Calculated properties

Co2LuKO5 (P4/mmm, tetragonal); r2SCAN+U; density 6.40 g/cm3; decomposition energy ΔE_d (compound minus competing phases) 61 meV/atom